HfSiO4 [I41/amd], Al on Si's site next to Ti on Hf's site, charge +1, spin 1, about C1 symmetry, nucleus: O with 1 Al at 1.80 Å and 2 Hf at 2.20 to 2.36 Å, with the most spin by r2SCAN on HSE06 geometries → ¹⁷O C_Q -11.3 MHz, local spin population from Voronoi analysis 0.684 electrons
amorphous ternary oxide containing indium and gallium in a mole ratio of 1 to 1, In atom (bonded to 5 O; to 6 O without the defect; 3.82 Å from the defect) at an O vacancy holding one H (charge +1; as H on metal; the missing O was bonded to 3 In and 1 Ga; nearest metals In at 2.0 Å, In at 2.1 Å, Ga at 2.4 Å, In at 2.6 Å and In at 3.8 Å) by r²SCAN (remark: not checked against measurements; a learned potential made the glass; without the cell's charged background, about 0.2 eV higher per unit of positive charge; with the core hole its sign may differ) → initial-state ΔBE(In 1s) vs. the In mean in the defect-free film 0.31 eV, initial-state In 1s core-level shift (CLS) from the same atom's binding energy in the pristine structure 0.10 eV
Y2O3 [Ia-3], bixbyite-type structure, in tension along [110], other stresses relaxed by RPBE → σ_true at 1% tensile strain 1.59 GPa, σ_true at 2.5% tensile strain 3.84 GPa, σ_true at 5% tensile strain 7.26 GPa, σ_true at 7.5% tensile strain 10.2 GPa, σ_true at 10% tensile strain 12.6 GPa, σ_true at 12.5% tensile strain 14.4 GPa
wurtzite AlN [P63mc], Sc on Al's site next to Y on Al's site, charge -1, spin 1/2, about C1 symmetry, nucleus: Al with 4 N at 1.87 to 1.90 Å, 5.31 Å from the atom with the most spin by r2SCAN on HSE06 geometries → ²⁷Al nuclear quadrupole coupling constant (NQCC) 2.31 MHz, local spin population from Voronoi analysis 0.008 electrons
missing O atom near the interface of a HfO2 film on Ge(001), 4.6 Å into the amorphous HfO2 from interface 1, the upper (001) face of Ge against HfO2, at a site bonded to 3 Hf by TASK (remark: one site in one model; shallow levels aren't counted; includes a wider rearrangement of the stack; a lower structure may be missing) → stable charge state throughout the Ge band gap 2 e
one H atom on free-standing graphene with a Stone-Wales defect by r2SCAN+rVV10 (remark: barely checked against measurements) → binding energy at the most stable site (relative to the free atom, positive if bound) 1.86 eV, deepest-site energy referenced to half the gas-phase H2 energy, negative if favorable 0.47 eV, ΔE vs a pristine-sheet adatom (deepest site) -1.01 eV
initially unpassivated rhodium (111) surface with fluorine adsorbed to an areal density of 5.4 atoms/nm², reaction HF(g) → F(surface) + 1/2 H2(g), 0.75 nm² cell by r2SCAN+rVV10 (remark: this method missed its lab check; r2SCAN+rVV10's magnetism here may be an artefact) → mean energy change of the reaction on going from zero to this coverage 0.00 eV
amorphous In-Ga oxide (In:Ga = 3:1), O atom (neighbours Ga at 1.86 Å (which has 4 O), In at 2.23 Å (5 O), In at 2.26 Å (6 O), In at 2.59 Å (6 O); 2.4 Å from the defect) at an O vacancy (charge +2; the missing O was bonded to 3 In and 1 Ga; nearest metals In at 1.9 Å, In at 2.2 Å, Ga at 2.4 Å, In at 2.6 Å and In at 3.3 Å), 1 eV broadening, energy scale calibrated to ZnO's measured peak by r2SCAN with half a core hole (remark: not checked against measurements; a learned potential made the glass) → oxygen K-edge photoabsorption cross section at peak 1 of 3 1.46 Mb, O K-edge XANES peak height (absolute cross section, 2nd of 3 peaks) 0.92 Mb, absolute height of the 3rd of 3 oxygen K-edge absorption peaks 0.45 Mb
a-SiO2 at a surface coverage of 4.1 OH/nm², reaction O-H* + O-Ta(NtBu)(NMe2)2* → (O)2Ta(NtBu)(NMe2)* + HNMe2 (later ligand exchange; following O-H* + Ta(NtBu)(NMe2)3 → O-Ta(NtBu)(NMe2)2* + HNMe2; the grafted Ta is bonded to one O of the surface), 1.45 nm² cell by HSE06-D3(BJ)//r2SCAN+rVV10 (remark: not checked against measurements; may be largely strain; one patch of a glass that a learned potential made) → reaction energy ΔE with the products at infinite separation 0.43 eV, ΔE_r to the adsorbed state, before desorption -0.28 eV, energy cost of releasing the product molecule from the surface into the gas phase 0.71 eV
shorted metal-ferroelectric-metal structure of Pca2_1 Hf0.5Zr0.5O2(001) with Pd(111) as top and bottom electrodes, 8 cation planes thick, ordered alloy, fcc Pd strained to fit the film, abrupt single-domain model, polarization counted from cubic fluorite by LDA on r2SCAN+rVV10 geometries (remark: the same calculation in r2SCAN+rVV10 missed its lab check; the electrode is strained by up to 5.4%; includes any change in the interface's bonding) → change in electron barrier height on polarisation reversal (pointing away from the electrode minus towards it) -0.62 eV
diamond cubic Si [Fd-3m], Au on Si's site next to interstitial Fe, charge 0, spin 3/2, about Cs symmetry, nucleus: Si with 4 Si at 2.35 to 2.41 Å and 1 Fe at 2.64 Å, 2.64 Å from the atom with the most spin by r2SCAN on HSE06 geometries → local spin population from Voronoi analysis 0.011 electrons
clean Ir(111) single-crystal surface, ordered monolayer of the amine C10H6F17N (R-NH2 → RNH2*, R = 1H,1H,2H,2H-perfluorodecyl), 3.14 molecules per nm², 2 per cell by rev-vdW-DF2 (remark: this kind of calculation missed its lab check) → monolayer thickness (top atom of the uncoated surface to top atom of the molecules, excluding H) 13.3 angstrom